With r2SCAN+D4, we obtain for Cd₂S₃TeZn₂ in #8 a computed bandgap energy of 0.8 eV.
Calculations on orthorhombic caesium lead bromide with r2SCAN (remark: without LO-TO splitting) yield an ω_max(Γ) of 148 cm-1.